Simulation summary

Crystal & Space group & Case & Method & Remark & Result & measured \\
\hline
spinel ZnCo$_2$S$_4$ & - & neutral F at an interstitial site ($\mathrm{F_{i}}$), periodic cell with 28 atoms & GGA-PBEsol & doubtful: the moment doesn't fit the electron count, so bands are partly filled on this k-mesh & total spin moment per cell 0.785 Bohr magnetons; largest local spin magnetic moment μ$_{spin}$ 0.554 Bohr magnetons & - \\
Al2O3 & R3m & (11-20) surface, 9.0 Å film & LDA & - & electron affinity χ 3.62 eV & Al2O3 (phase not stated): electron affinity 1.35 eV \\
Heusler LuAu$_2$In & - & neutral antisite Lu on the Au sublattice ($\mathrm{Lu_{Au}}$), 32-atom cell, μ$_i$ = μ$_i$(pure element) & MACE-MPA-0 (machine-learned potential) & - & formation energy E$_f$ 1.10 eV & - \\
AlFeP₂S₆ & - & 2D form & LAK & - & electron affinity χ 3.69 eV & - \\
tetragonal In$_3$As$_2$Sb (100) & I$\bar{4}$m2 & 6.6 Å thick film & LDA & - & electron affinity χ 4.58 eV & - \\
monoclinic GaAlNP (010) & Cm & 3.5 Å thick film & GGA-PBEsol & - & IP 5.82 eV & - \\
Ti2Ag & I4/mmm & Pt substituting for Ag, 1 in 9 & SevenNet-l3i5 (machine-learned potential) & doubtful: it relaxed to a cell whose proportions differ from the given one's by over 8% & substitution energy E$_{sub}$ -1.65 eV & - \\
orthorhombic Cs$_2$TiCl$_4$Br$_2$ (110) & Imm2 & 6.0 Å thick film & GGA-PBEsol & - & IP 6.29 eV & - \\
orthorhombic Sc$_2$PtCdZn$_2$ & Amm2 & - & GGA-PBEsol & - & unit-cell parameter a 8.707 Å; lattice parameter b 5.335 Å; lattice constant c 8.936 Å; crystal density 8.451 g/cc; mean NN distance 2.683 Å; avg. distance from Pt to its 12 NNs 2.867 Å & - \\
W4Te3SSe4 & Pm & - & r²SCAN+rVV10 & - & enthalpy of formation -0.44 eV atom⁻¹ & - \\
rhombohedral Sr$_2$N (11$\bar{2}$0) & R$\bar{3}$m & 3.8 Å thick film & GGA-PBEsol & doubtful: the average over energy may be far from the value at the Fermi level itself, and can even change the other way & electronic DOS in a window of about ±0.2 eV centered on the Fermi energy 0.378 states/eV per atom & - \\
rhombohedral InCu$_3$O$_2$ & R$\bar{3}$m & substitutional Mn impurity at the In site ($\mathrm{Mn_{In}}$), 1/4 substitution & PW91 & doubtful & electronic DOS in a window of about ±0.4 eV centered on the Fermi energy 0.187 states/eV per atom; near-E$_F$ spin polarization -54.55 % & - \\
orthorhombic Tl$_5$RbCl$_5$Br & Pmmm & - & HSE06@PBE & - & computed largest spacing between adjacent energy levels near the Fermi level 3.310 eV; computed E$_{LUMO}$ − E$_{HOMO}$ 3.310 eV & - \\
monoclinic SnGeBr$_2$I$_2$ & P2/m & substitutional Sb impurity at the Sn site ($\mathrm{Sb_{Sn}}$), 1/4 substitution & rVV10 & doubtful & substitution energy E$_{sub}$ 1.77 eV & - \\
monoclinic MgGeO$_3$ & C2/m & - & GGA-PBE & - & enthalpy of formation -2.00 eV atom⁻¹ & MgGeO3 (phase not stated): formation enthalpy -1208.3 kJ/mol, or -2.5046 eV/atom (298 K) \\
HfZrC2 & P4/mmm & (110) surface, 9.4 Å film & LDA (VWN) & - & computed band-gap energy 0.00 eV & - \\
tetragonal WTaO$_4$ & P$\bar{4}$2$_1$m & neutral W vacancy ($\mathrm{V_{W}}$), 24-atom cell, μ$_i$ = μ$_i$(pure element) & GGA-PBE & - & formation energy E$_f$ -0.30 eV & - \\
3C-SiC (110) & F$\bar{4}$3m & d$_{slab}$ = 9.3 Å, hydrogen termination & HSE06 & - & computed band-gap energy 2.99 eV & bulk SiC (3C, F-43m): band gap 2.4 eV (300 K) \\
rhombohedral CdSnSb$_2$ & R3m & substitutional Al impurity at the Sn site ($\mathrm{Al_{Sn}}$), 1/7 substitution & GGA-PBEsol & - & electronic DOS in a window of about ±0.4 eV centered on the Fermi energy 0.239 states/eV per atom & - \\
monoclinic NbW$_3$S$_4$Se$_4$ & Cm & sheet, layer count 1 & r²SCAN+D3(BJ) & - & WF 5.65 eV & - \\
tetragonal TaVRu$_2$ (110) & P4/mmm & 8.3 Å thick film & PET-MAD-S 1.6 (machine-learned potential) & - & γ$_{surf}$ 2.84 J m-2 & - \\
Na3VO4 & I-42m & (100) surface, 7.5 Å film & GGA-PBEsol & - & electron affinity χ 3.35 eV & - \\
LaCu2Si2 & I4/mmm & Ge substituting for Si, 1 in 10 & r²SCAN & - & substitution energy E$_{sub}$ 0.01 eV & - \\
cubic Li$_2$PdIn (110) & F$\bar{4}$3m & 4.5 Å thick film & GGA-PBEsol & - & mean NN distance 2.641 Å; film thickness t from the outermost nuclear positions 2.907 Å; minimum distance between any two atoms 2.583 Å & - \\
monoclinic LuNbO$_4$ (001) & P2/c & 7.8 Å thick film & GGA-PBE & - & mean NN distance 1.935 Å; film thickness t from the outermost nuclear positions 7.190 Å; minimum distance between any two atoms 1.842 Å & - \\
orthorhombic PdNiSi$_2$ (110) & Pmm2 & 6.8 Å thick film & LDA & - & electronic DOS in a window of about ±0.2 eV centered on the Fermi energy 0.328 states/eV per atom & - \\
monoclinic AuInSn (001) & C2/m & 5.8 Å thick film & GGA-PBE & - & WF 4.04 eV & - \\
cubic ZrTi$_3$N$_4$ & Pm$\bar{3}$m & neutral N vacancy ($\mathrm{V_{N}}$) (next to 6 Ti), periodic cell with 32 atoms & AM05 & - & electronic DOS in a window of about ±0.4 eV centered on the Fermi energy 0.396 states/eV per atom & - \\
TiNbRu2 & Fm-3m & Mo substituting for Ti, 25% Mo & GGA-PBE & doubtful & electronic DOS in a window of about ±0.4 eV centered on the Fermi energy 1.055 states/eV per atom & - \\
orthorhombic GaAl$_2$N$_3$ & Cmc2$_1$ & - & RPBE & doubtful: it includes the strain energy of another functional's geometry & enthalpy of formation -1.06 eV atom⁻¹ & - \\
tetragonal HfZr$_2$N$_3$ (001) & I4/mmm & 13.8 Å thick film & GGA-PBEsol & - & electronic DOS in a window of about ±0.2 eV centered on the Fermi energy 0.321 states/eV per atom & - \\
cubic CuAg$_3$Br$_4$ & P$\bar{4}$3m & - & GGA-PBE & - & hole effective mass (harmonic mean over directions) 0.643 m_e; G$_H$ 5.81 GPa; modulus of elasticity (Hill average) 16.42 GPa; maximum zone-centre vibrational frequency of the computational cell 138.6 1/cm; formation energy referenced to the F$\bar{4}$3m phases of AgBr and CuBr 2.737 meV/atom; polycrystalline Poisson's ratio ν (Hill average) 0.412 & - \\